Relaxed structures from a DFT study of Zr substituting for Rh at the Σ5 (310)[001] symmetric tilt grain boundary in CsCl-type RhAl

They can include metastable forms and reference structures, such as a clean host or a free molecule. Learned potentials proposed many of the starting structures, and made any amorphous part.

A periodic cell (Al78Rh77Zr), relaxed in r2SCAN with the first 24 atoms held:
156
Lattice="8.9356 0 0 0 9.419 0 0 0 25.4271" pbc="T T T"
Rh 0 4.357 0
Rh 2.979 4.357 0
Rh 5.957 4.357 0
Al 1.489 8.92 0
Al 4.468 8.92 0
Al 7.446 8.92 0
Rh 0 1.324 1.293
Rh 2.979 1.324 1.293
Rh 5.957 1.324 1.293
Al 1.489 6.071 1.302
Al 4.468 6.071 1.302
Al 7.446 6.071 1.302
Al 1.489 3.238 1.938
Al 4.468 3.238 1.938
Al 7.446 3.238 1.938
Al 1.489 3.238 23.49
Al 4.468 3.238 23.49
Al 7.446 3.238 23.49
Rh 0 1.324 24.134
Rh 2.979 1.324 24.134
Rh 5.957 1.324 24.134
Al 1.489 6.071 24.125
Al 4.468 6.071 24.125
Al 7.446 6.071 24.125
Rh 2.978 7.949 2.073
Rh 5.957 7.949 2.073
Rh 0 7.951 2.075
Al 1.489 0.424 3.044
Al 4.468 0.423 3.043
Al 7.446 0.424 3.044
Rh -0.001 5.081 3.049
Rh 2.978 5.083 3.051
Rh 5.957 5.083 3.051
Rh 0 2.316 4.014
Rh 2.977 2.317 4.008
Rh 5.958 2.316 4.008
Al 1.488 7.026 3.959
Al 4.468 7.027 3.958
Al 7.447 7.026 3.959
Al 1.489 4.157 4.933
Al 4.468 4.157 4.932
Al 7.446 4.156 4.933
Rh 0 8.89 4.948
Rh 2.977 8.89 4.94
Rh 5.959 8.89 4.94
Al 4.467 1.365 5.847
Rh 0 6.058 5.85
Rh 2.975 6.059 5.846
Rh 5.96 6.058 5.845
Al 1.49 1.364 5.855
Al 7.445 1.364 5.855
Rh -0.001 3.236 6.837
Rh 2.978 3.23 6.824
Rh 5.957 3.23 6.824
Al 1.482 7.928 6.822
Al 4.468 7.937 6.804
Al 7.453 7.928 6.822
Rh 0 0.409 7.741
Rh 2.983 0.404 7.734
Rh 5.953 0.404 7.734
Al 1.485 5.133 7.739
Al 4.467 5.131 7.725
Al 7.45 5.132 7.739
Al 4.468 2.237 8.715
Al 1.485 2.26 8.73
Al 7.45 2.26 8.73
Rh -0.001 6.992 8.744
Rh 2.99 6.984 8.664
Rh 5.945 6.983 8.664
Rh 0 4.184 9.626
Rh 3.005 4.168 9.596
Rh 5.931 4.168 9.596
Al 1.504 8.909 9.596
Al 7.431 8.91 9.597
Al 4.468 8.872 9.663
Rh 2.987 1.353 10.639
Rh 5.948 1.353 10.639
Al 1.62 5.95 10.596
Al 7.315 5.949 10.596
Rh 0 1.289 10.657
Al 4.468 6.119 10.744
Al 1.51 3.244 11.406
Al 7.425 3.244 11.406
Al 4.467 3.281 11.423
Rh 2.88 7.995 11.396
Rh 6.055 7.995 11.396
Zr 0 7.812 11.859
Rh -0.001 4.968 12.584
Al 4.469 0.476 12.723
Rh 2.975 5.084 12.674
Rh 5.959 5.083 12.673
Al 1.579 0.694 12.815
Al 7.359 0.694 12.815
Al 1.515 3.422 14.03
Al 4.469 3.445 14.035
Al 7.424 3.422 14.03
Rh 2.951 8.186 14.019
Rh 5.99 8.187 14.02
Rh 0.002 8.345 14.164
Al 1.467 6.251 14.599
Al 4.47 6.26 14.615
Al 7.472 6.25 14.598
Rh 2.999 1.553 14.841
Rh 5.941 1.554 14.842
Rh 0.002 1.583 14.869
Rh 0.001 4.416 15.763
Rh 2.979 4.407 15.79
Rh 5.959 4.408 15.79
Al 4.47 9.042 15.79
Al 1.564 9.095 15.876
Al 7.375 9.095 15.876
Al 1.496 2.457 16.716
Al 4.469 2.461 16.722
Al 7.442 2.457 16.716
Rh 0.002 7.142 16.741
Rh 2.983 7.139 16.743
Rh 5.956 7.139 16.743
Rh 0.001 0.553 17.698
Rh 2.997 0.562 17.712
Rh 5.941 0.562 17.712
Al 1.486 5.284 17.671
Al 4.469 5.28 17.679
Al 7.452 5.284 17.672
Rh 0.001 3.369 18.592
Rh 2.978 3.37 18.6
Rh 5.96 3.369 18.6
Al 1.49 8.054 18.602
Al 4.469 8.05 18.602
Al 7.448 8.053 18.602
Al 1.488 1.469 19.574
Al 4.468 1.477 19.59
Al 7.449 1.469 19.574
Rh 0.001 6.162 19.584
Rh 2.977 6.164 19.578
Rh 5.959 6.164 19.578
Al 1.489 4.249 20.492
Al 7.448 4.249 20.492
Al 4.468 4.25 20.493
Rh 0 8.974 20.484
Rh 2.979 8.975 20.486
Rh 5.957 8.975 20.486
Rh 0 2.385 21.419
Rh 2.976 2.387 21.422
Rh 5.96 2.387 21.422
Al 1.49 7.09 21.468
Al 4.468 7.089 21.467
Al 7.446 7.09 21.468
Al 1.49 0.464 22.375
Al 4.468 0.466 22.376
Al 7.446 0.464 22.375
Rh 0 5.123 22.378
Rh 2.978 5.126 22.375
Rh 5.957 5.126 22.375
Rh -0.001 7.972 23.357
Rh 2.978 7.971 23.357
Rh 5.957 7.972 23.357

A periodic cell (Al78Rh77Zr), relaxed in r2SCAN with the first 24 atoms held:
156
Lattice="8.9356 0 0 0 9.419 0 0 0 25.4271" pbc="T T T"
Rh 0 4.357 0
Rh 2.979 4.357 0
Rh 5.957 4.357 0
Al 1.489 8.92 0
Al 4.468 8.92 0
Al 7.446 8.92 0
Rh 0 1.324 1.293
Rh 2.979 1.324 1.293
Rh 5.957 1.324 1.293
Al 1.489 6.071 1.302
Al 4.468 6.071 1.302
Al 7.446 6.071 1.302
Al 1.489 3.238 1.938
Al 4.468 3.238 1.938
Al 7.446 3.238 1.938
Al 1.489 3.238 23.49
Al 4.468 3.238 23.49
Al 7.446 3.238 23.49
Rh 0 1.324 24.134
Rh 2.979 1.324 24.134
Rh 5.957 1.324 24.134
Al 1.489 6.071 24.125
Al 4.468 6.071 24.125
Al 7.446 6.071 24.125
Rh 0 7.96 2.067
Rh 2.978 7.96 2.066
Rh 5.958 7.961 2.066
Al 1.488 0.446 3.044
Al 4.468 0.446 3.044
Al 7.447 0.446 3.044
Rh 0 5.102 3.047
Rh 2.978 5.101 3.047
Rh 5.957 5.101 3.047
Rh 5.957 2.35 4.009
Rh 0 2.35 4.009
Rh 2.978 2.35 4.009
Al 1.489 7.057 3.953
Al 4.468 7.057 3.951
Al 7.447 7.057 3.954
Al 1.488 4.198 4.933
Al 4.468 4.198 4.935
Al 7.446 4.198 4.933
Rh 0 8.935 4.933
Rh 2.977 8.937 4.93
Rh 5.958 8.937 4.93
Rh 0 6.109 5.833
Rh 2.979 6.108 5.834
Rh 5.956 6.108 5.834
Al 1.488 1.414 5.859
Al 4.468 1.415 5.858
Al 7.447 1.414 5.859
Rh -0.001 3.297 6.829
Rh 2.978 3.293 6.832
Rh 5.956 3.293 6.833
Al 1.493 8.005 6.799
Al 4.468 8.011 6.783
Al 7.442 8.005 6.799
Rh -0.001 0.482 7.737
Rh 2.979 0.475 7.738
Rh 5.956 0.475 7.738
Al 1.489 5.198 7.73
Al 4.467 5.195 7.735
Al 7.446 5.198 7.73
Rh -0.001 7.083 8.622
Rh 2.999 7.074 8.634
Rh 5.935 7.074 8.634
Al 4.467 2.33 8.731
Al 1.482 2.351 8.733
Al 7.452 2.351 8.733
Rh -0.001 4.312 9.624
Rh 2.995 4.283 9.617
Rh 5.941 4.283 9.618
Al 1.486 8.98 9.645
Al 7.448 8.98 9.646
Al 4.467 8.96 9.653
Al 1.586 6.201 10.513
Al 7.348 6.201 10.514
Rh 2.98 1.436 10.628
Rh 5.952 1.435 10.629
Rh 8.934 1.445 10.631
Al 4.467 6.151 10.791
Al 1.49 3.326 11.41
Al 4.467 3.347 11.418
Al 7.444 3.326 11.41
Rh 0 7.987 11.374
Rh 2.974 8.069 11.415
Rh 5.96 8.068 11.416
Al 1.437 0.438 12.715
Al 7.499 0.439 12.715
Al 4.468 0.486 12.715
Rh 2.949 5.067 12.718
Rh 5.987 5.066 12.719
Zr 0.001 5.517 12.715
Al 1.492 3.327 14.021
Al 4.469 3.348 14.014
Al 7.448 3.326 14.022
Rh 2.975 8.069 14.011
Rh 5.964 8.069 14.011
Rh 0.001 7.989 14.055
Al 4.469 6.154 14.639
Rh 0.002 1.445 14.799
Rh 2.984 1.436 14.801
Rh 5.956 1.436 14.801
Al 1.587 6.202 14.916
Al 7.351 6.202 14.916
Rh 0.002 4.313 15.806
Rh 2.996 4.284 15.811
Rh 5.943 4.284 15.811
Al 1.489 8.98 15.783
Al 4.469 8.959 15.774
Al 7.45 8.981 15.783
Al 4.469 2.332 16.698
Al 1.483 2.353 16.696
Al 7.454 2.353 16.696
Rh 0.001 7.085 16.807
Rh 3.001 7.075 16.794
Rh 5.937 7.075 16.794
Rh 0.001 0.482 17.692
Rh 2.98 0.477 17.69
Rh 5.957 0.476 17.69
Al 1.49 5.199 17.698
Al 4.469 5.197 17.694
Al 7.447 5.199 17.698
Rh 0.001 3.297 18.6
Rh 2.98 3.294 18.596
Rh 5.958 3.294 18.595
Al 1.494 8.006 18.629
Al 4.468 8.012 18.645
Al 7.443 8.006 18.629
Al 1.489 1.416 19.569
Al 4.468 1.416 19.57
Al 7.447 1.416 19.569
Rh 0 6.11 19.596
Rh 2.98 6.109 19.595
Rh 5.956 6.109 19.594
Al 1.489 4.199 20.495
Al 4.468 4.199 20.493
Al 7.447 4.198 20.495
Rh 0 8.935 20.495
Rh 2.978 8.937 20.497
Rh 5.959 8.937 20.497
Rh 0 2.35 21.418
Rh 2.978 2.35 21.418
Rh 5.957 2.35 21.418
Al 1.489 7.057 21.474
Al 4.468 7.057 21.476
Al 7.447 7.057 21.474
Al 1.488 0.447 22.384
Al 4.468 0.447 22.384
Al 7.447 0.447 22.383
Rh 0 5.102 22.381
Rh 2.978 5.101 22.381
Rh 5.957 5.102 22.381
Rh 2.978 7.961 23.361
Rh 5.957 7.961 23.36
Rh 8.935 7.961 23.36

A periodic cell (Al78Rh77Zr), relaxed in r2SCAN with the first 24 atoms held:
156
Lattice="8.9356 0 0 0 9.419 0 0 0 25.4271" pbc="T T T"
Rh 0 4.357 0
Rh 2.979 4.357 0
Rh 5.957 4.357 0
Al 1.489 8.92 0
Al 4.468 8.92 0
Al 7.446 8.92 0
Rh 0 1.324 1.293
Rh 2.979 1.324 1.293
Rh 5.957 1.324 1.293
Al 1.489 6.071 1.302
Al 4.468 6.071 1.302
Al 7.446 6.071 1.302
Al 1.489 3.238 1.938
Al 4.468 3.238 1.938
Al 7.446 3.238 1.938
Al 1.489 3.238 23.49
Al 4.468 3.238 23.49
Al 7.446 3.238 23.49
Rh 0 1.324 24.134
Rh 2.979 1.324 24.134
Rh 5.957 1.324 24.134
Al 1.489 6.071 24.125
Al 4.468 6.071 24.125
Al 7.446 6.071 24.125
Rh -0.001 7.972 2.075
Rh 2.978 7.971 2.072
Rh 5.957 7.971 2.072
Al 1.488 0.463 3.055
Al 4.467 0.463 3.054
Al 7.446 0.463 3.055
Rh 2.977 5.122 3.052
Rh 5.958 5.122 3.052
Rh 8.935 5.121 3.057
Rh 0 2.377 4.017
Rh 2.974 2.376 4.005
Rh 5.96 2.376 4.005
Al 1.487 7.085 3.961
Al 4.467 7.085 3.96
Al 7.447 7.085 3.961
Al 1.487 4.238 4.941
Al 4.467 4.235 4.929
Al 7.448 4.238 4.941
Rh 2.976 8.969 4.949
Rh 5.959 8.969 4.949
Rh -0.001 8.971 4.961
Al 4.467 1.462 5.85
Rh 2.972 6.157 5.842
Rh 5.962 6.157 5.842
Al 1.484 1.456 5.87
Al 7.45 1.456 5.87
Rh -0.001 6.16 5.861
Rh 2.976 3.344 6.816
Rh 5.958 3.344 6.816
Rh 8.935 3.355 6.846
Al 1.486 8.049 6.837
Al 4.467 8.047 6.824
Al 7.448 8.049 6.837
Rh 2.992 0.541 7.739
Rh 5.942 0.541 7.738
Al 4.467 5.262 7.694
Rh 8.934 0.555 7.789
Al 1.473 5.267 7.757
Al 7.461 5.267 7.757
Al 1.502 2.442 8.73
Al 4.467 2.409 8.739
Al 7.431 2.442 8.731
Rh 2.991 7.112 8.675
Rh 5.942 7.112 8.675
Rh 8.934 7.131 8.718
Rh 3.015 4.394 9.571
Rh 5.92 4.394 9.571
Al 1.567 8.989 9.574
Al 7.365 8.989 9.574
Rh 8.935 4.377 9.687
Al 4.467 9.063 9.662
Rh 2.953 1.556 10.635
Rh 5.978 1.554 10.636
Al 4.467 6.229 10.816
Al 1.486 6.262 10.794
Al 7.447 6.261 10.794
Zr 0 1.462 11.025
Al 4.467 3.441 11.403
Al 1.689 3.607 11.409
Al 7.245 3.605 11.409
Rh 2.981 8.155 11.411
Rh 5.952 8.154 11.412
Rh 8.933 8.302 11.407
Al 4.469 0.5 12.73
Rh 0.001 4.993 12.752
Rh 3.009 5.144 12.831
Rh 5.927 5.144 12.831
Al 1.697 0.339 12.975
Al 7.24 0.34 12.974
Al 1.51 3.219 13.951
Al 7.43 3.217 13.95
Al 4.47 3.287 14.01
Rh 0.003 7.957 13.997
Rh 3.027 7.968 14.065
Rh 5.914 7.968 14.066
Rh 0.003 1.346 14.74
Al 1.487 6.087 14.708
Al 7.452 6.086 14.708
Al 4.47 6.068 14.797
Rh 3.015 1.381 14.876
Rh 5.926 1.381 14.878
Rh 0.002 4.206 15.754
Rh 2.967 4.214 15.798
Rh 5.972 4.214 15.798
Al 1.498 8.875 15.777
Al 4.47 8.89 15.834
Al 7.442 8.876 15.777
Al 1.481 2.287 16.692
Al 4.469 2.309 16.748
Al 7.458 2.287 16.692
Rh 0.002 6.993 16.748
Rh 2.977 6.988 16.781
Rh 5.963 6.988 16.781
Rh 0.002 0.423 17.651
Rh 2.974 0.418 17.7
Rh 5.965 0.418 17.7
Al 1.484 5.14 17.671
Al 4.469 5.138 17.683
Al 7.455 5.139 17.671
Rh 0.002 3.248 18.581
Rh 2.973 3.25 18.598
Rh 5.966 3.25 18.598
Al 1.488 7.946 18.61
Al 4.469 7.944 18.621
Al 7.45 7.946 18.61
Al 1.488 1.373 19.564
Al 4.468 1.374 19.573
Al 7.45 1.373 19.564
Rh 0.001 6.067 19.576
Rh 2.977 6.065 19.587
Rh 5.96 6.065 19.587
Al 1.488 4.168 20.493
Al 4.468 4.167 20.492
Al 7.449 4.168 20.493
Rh 0.001 8.903 20.474
Rh 2.978 8.899 20.49
Rh 5.959 8.899 20.49
Rh 0 2.324 21.41
Rh 2.977 2.325 21.415
Rh 5.958 2.324 21.415
Al 1.49 7.032 21.465
Al 4.468 7.03 21.467
Al 7.447 7.032 21.465
Al 1.489 0.43 22.38
Al 4.468 0.431 22.382
Al 7.447 0.43 22.38
Rh 0 5.087 22.375
Rh 2.978 5.086 22.379
Rh 5.957 5.086 22.378
Rh 0.001 7.953 23.351
Rh 2.978 7.952 23.355
Rh 5.958 7.953 23.355

A periodic cell (Al78Rh77Zr), relaxed in r2SCAN with the first 24 atoms held:
156
Lattice="8.9356 0 0 0 9.419 0 0 0 25.4271" pbc="T T T"
Rh 0 4.357 0
Rh 2.979 4.357 0
Rh 5.957 4.357 0
Al 1.489 8.92 0
Al 4.468 8.92 0
Al 7.446 8.92 0
Rh 0 1.324 1.293
Rh 2.979 1.324 1.293
Rh 5.957 1.324 1.293
Al 1.489 6.071 1.302
Al 4.468 6.071 1.302
Al 7.446 6.071 1.302
Al 1.489 3.238 1.938
Al 4.468 3.238 1.938
Al 7.446 3.238 1.938
Al 1.489 3.238 23.49
Al 4.468 3.238 23.49
Al 7.446 3.238 23.49
Rh 0 1.324 24.134
Rh 2.979 1.324 24.134
Rh 5.957 1.324 24.134
Al 1.489 6.071 24.125
Al 4.468 6.071 24.125
Al 7.446 6.071 24.125
Rh 0 7.97 2.068
Rh 2.975 7.971 2.063
Rh 5.96 7.97 2.063
Rh 2.978 5.116 3.046
Rh 5.957 5.116 3.047
Al 1.488 0.458 3.054
Al 4.468 0.459 3.052
Al 7.447 0.458 3.054
Rh -0.001 5.118 3.051
Al 4.467 7.096 3.931
Rh 2.977 2.371 4.011
Rh 5.957 2.372 4.011
Rh 8.935 2.374 4.008
Al 1.488 7.085 3.954
Al 7.447 7.086 3.954
Al 1.485 4.224 4.935
Al 4.467 4.223 4.933
Al 7.449 4.224 4.935
Rh 2.978 8.962 4.944
Rh 5.955 8.962 4.944
Rh 8.935 8.966 4.949
Rh -0.001 6.157 5.828
Rh 3.005 6.157 5.814
Rh 5.929 6.158 5.814
Al 4.467 1.438 5.856
Al 1.479 1.459 5.861
Al 7.454 1.459 5.861
Rh 2.995 3.331 6.835
Rh 5.938 3.331 6.835
Al 1.485 8.039 6.839
Al 4.466 8.021 6.848
Al 7.447 8.04 6.839
Rh 8.935 3.367 6.866
Al 1.601 5.277 7.614
Al 7.332 5.278 7.613
Rh 2.975 0.519 7.733
Rh 5.957 0.519 7.733
Rh 8.934 0.538 7.736
Al 4.466 5.244 7.803
Al 1.508 2.371 8.73
Al 7.424 2.37 8.73
Rh 8.934 7.035 8.661
Rh 2.973 7.106 8.71
Rh 5.959 7.106 8.71
Al 4.466 2.442 8.75
Al 1.474 9.008 9.629
Al 4.466 9.039 9.578
Al 7.457 9.008 9.629
Rh 2.922 4.376 9.691
Rh 6.012 4.376 9.691
Zr 8.933 4.62 9.717
Rh 2.991 1.515 10.605
Rh 5.94 1.515 10.606
Rh 8.933 1.495 10.625
Al 4.466 6.216 10.839
Al 1.683 6.298 11.191
Al 7.25 6.297 11.19
Al 4.466 3.398 11.414
Rh 8.934 8.112 11.38
Rh 3.033 8.254 11.403
Rh 5.898 8.253 11.404
Al 1.564 3.283 11.535
Al 7.367 3.282 11.536
Al 1.476 0.467 12.725
Al 7.46 0.466 12.724
Al 4.468 0.522 12.771
Rh 0 4.997 12.816
Rh 3.01 4.986 12.889
Rh 5.926 4.987 12.89
Rh 0.003 7.999 14.009
Rh 2.978 8 14.014
Rh 5.964 8.001 14.014
Al 4.47 3.241 14.063
Al 1.48 3.275 14.101
Al 7.46 3.275 14.101
Al 1.495 6.114 14.731
Al 4.47 6.12 14.748
Al 7.444 6.114 14.731
Rh 0.002 1.368 14.821
Rh 2.981 1.373 14.831
Rh 5.96 1.373 14.831
Rh 0.002 4.249 15.839
Rh 2.984 4.235 15.834
Rh 5.955 4.234 15.834
Al 1.493 8.892 15.777
Al 4.47 8.892 15.776
Al 7.448 8.893 15.778
Al 1.489 2.291 16.725
Al 4.469 2.289 16.722
Al 7.45 2.291 16.725
Rh 0.002 7.014 16.767
Rh 2.979 7.008 16.772
Rh 5.961 7.008 16.772
Rh 0.002 0.425 17.688
Rh 2.98 0.424 17.69
Rh 5.959 0.424 17.69
Al 1.493 5.161 17.703
Al 4.469 5.16 17.703
Al 7.446 5.161 17.703
Rh 0.002 3.257 18.605
Rh 2.981 3.256 18.604
Rh 5.958 3.256 18.604
Al 1.49 7.957 18.616
Al 4.469 7.957 18.616
Al 7.448 7.957 18.616
Al 1.49 1.378 19.571
Al 4.469 1.378 19.571
Al 7.447 1.378 19.571
Rh 0.001 6.077 19.592
Rh 2.979 6.077 19.594
Rh 5.957 6.077 19.594
Al 1.49 4.171 20.499
Al 4.468 4.171 20.499
Al 7.447 4.171 20.499
Rh 0.001 8.906 20.49
Rh 2.979 8.905 20.491
Rh 5.958 8.905 20.491
Rh 0 2.328 21.418
Rh 2.979 2.327 21.418
Rh 5.957 2.327 21.418
Al 1.49 7.039 21.473
Al 4.468 7.039 21.473
Al 7.447 7.039 21.473
Al 1.49 0.433 22.383
Al 4.468 0.433 22.383
Al 7.446 0.433 22.383
Rh 0 5.09 22.381
Rh 2.978 5.089 22.382
Rh 5.957 5.09 22.381
Rh -0.001 7.954 23.359
Rh 2.978 7.954 23.358
Rh 5.956 7.954 23.358

A slab (Al78Rh77Zr), relaxed in r2SCAN with the first 24 atoms held:
156
Lattice="8.9356 0 0 0 9.419 0 0 0 38.47" pbc="T T F"
Al 1.491 3.22 15.878
Al 4.47 3.22 15.878
Al 7.448 3.22 15.878
Rh 0.002 1.298 16.538
Rh 2.98 1.298 16.538
Rh 5.959 1.298 16.538
Al 1.491 6.065 16.52
Al 4.47 6.065 16.52
Al 7.448 6.065 16.52
Rh 0.002 4.334 17.822
Rh 2.98 4.334 17.822
Rh 5.959 4.334 17.822
Al 1.491 8.882 17.813
Al 4.47 8.882 17.813
Al 7.448 8.882 17.813
Rh 0.002 1.294 19.109
Rh 2.98 1.294 19.109
Rh 5.959 1.294 19.109
Al 1.491 6.041 19.126
Al 4.47 6.041 19.126
Al 7.448 6.041 19.126
Al 1.491 3.213 19.758
Al 4.47 3.213 19.758
Al 7.448 3.213 19.758
Al 1.622 2.961 6.317
Al 7.318 2.961 6.316
Al 4.47 3.131 6.505
Rh 0.001 1.386 7.313
Rh 3.011 1.299 7.365
Rh 5.928 1.299 7.365
Zr 0.002 4.868 7.747
Rh 2.874 4.208 8.138
Rh 6.066 4.209 8.138
Al 1.467 8.849 8.101
Al 4.47 8.795 8.096
Al 7.473 8.85 8.101
Al 1.475 2.374 9.081
Al 4.47 2.365 9.115
Al 7.464 2.374 9.081
Rh 2.954 7.073 9.124
Rh 5.985 7.073 9.124
Rh 0.002 7.035 9.162
Al 4.47 5.199 9.914
Rh 0.002 0.485 10.074
Rh 2.978 0.462 10.083
Rh 5.961 0.462 10.083
Al 1.551 5.209 10.107
Al 7.389 5.209 10.107
Al 4.47 7.962 10.933
Rh 0.002 3.335 10.951
Rh 2.993 3.296 10.986
Rh 5.947 3.296 10.986
Al 1.513 7.989 10.968
Al 7.426 7.989 10.968
Al 1.488 1.411 11.926
Al 4.47 1.39 11.935
Al 7.45 1.411 11.926
Rh 0.002 6.115 11.991
Rh 2.998 6.089 11.998
Rh 5.942 6.089 11.998
Al 1.491 4.195 12.873
Al 4.47 4.189 12.874
Al 7.448 4.195 12.873
Rh 0.002 8.927 12.856
Rh 2.984 8.918 12.867
Rh 5.954 8.918 12.867
Rh 0.001 2.343 13.801
Rh 2.979 2.338 13.807
Rh 5.959 2.338 13.808
Al 1.495 7.048 13.843
Al 7.445 7.048 13.843
Al 4.47 7.051 13.856
Al 1.491 0.437 14.751
Al 4.469 0.437 14.757
Al 7.449 0.437 14.751
Rh 0.002 5.088 14.779
Rh 2.981 5.085 14.787
Rh 5.959 5.085 14.787
Rh 0.002 7.952 15.734
Rh 2.979 7.951 15.742
Rh 5.961 7.952 15.742
Rh 0.001 7.934 19.902
Rh 2.98 7.934 19.903
Rh 5.958 7.934 19.903
Al 1.491 0.421 20.874
Al 4.469 0.421 20.874
Al 7.448 0.421 20.874
Rh 0.001 5.079 20.886
Rh 2.98 5.079 20.886
Rh 5.959 5.079 20.886
Rh 0.002 2.323 21.838
Rh 2.98 2.323 21.838
Rh 5.959 2.323 21.838
Al 1.491 7.028 21.795
Al 4.47 7.028 21.795
Al 7.448 7.028 21.795
Al 1.491 4.175 22.772
Al 4.47 4.175 22.772
Al 7.448 4.175 22.772
Rh 0.002 8.91 22.781
Rh 2.981 8.91 22.781
Rh 5.959 8.91 22.781
Al 1.491 1.391 23.69
Al 4.47 1.391 23.691
Al 7.448 1.391 23.69
Rh 0.002 6.085 23.698
Rh 2.981 6.085 23.698
Rh 5.959 6.085 23.698
Al 1.491 7.977 24.649
Al 4.47 7.977 24.649
Al 7.448 7.977 24.649
Rh 0.002 3.262 24.662
Rh 2.981 3.262 24.662
Rh 5.959 3.262 24.662
Rh 0.002 0.459 25.596
Rh 2.981 0.46 25.596
Rh 5.959 0.46 25.596
Al 1.491 5.153 25.598
Al 4.47 5.153 25.598
Al 7.448 5.153 25.598
Rh 0.002 7.049 26.519
Rh 2.98 7.049 26.519
Rh 5.959 7.049 26.519
Al 1.491 2.33 26.576
Al 4.47 2.33 26.576
Al 7.448 2.33 26.576
Rh 0.002 4.204 27.451
Rh 2.981 4.204 27.451
Rh 5.959 4.204 27.451
Al 1.491 8.97 27.481
Al 4.47 8.97 27.481
Al 7.448 8.97 27.481
Al 1.491 6.105 28.411
Al 4.47 6.105 28.411
Al 7.448 6.105 28.411
Rh 0.003 1.449 28.512
Rh 2.981 1.449 28.513
Rh 5.96 1.449 28.513
Rh 0.002 8.019 29.274
Rh 2.981 8.019 29.274
Rh 5.959 8.019 29.274
Al 1.491 3.329 29.484
Al 4.47 3.329 29.484
Al 7.448 3.329 29.484
Rh 0.002 5.222 30.193
Rh 2.98 5.222 30.193
Rh 5.959 5.222 30.193
Al 1.492 0.412 30.344
Al 4.47 0.412 30.344
Al 7.449 0.412 30.344
Al 1.491 6.962 31.217
Al 4.47 6.962 31.217
Al 7.448 6.962 31.217
Rh 0.002 8.767 31.982
Rh 2.981 8.767 31.982
Rh 5.959 8.767 31.982
